Calculated properties

## Bi3SrBa3LiO12 (R-3m)
r2SCAN0 results
remark: doubtful: it includes the strain energy of another functional's geometry
energy of mixing ΔE_mix (reference states: LiBa4Bi3O12 and LiSr4Bi3O12, both in space group Im-3m): 1.157 meV atom⁻¹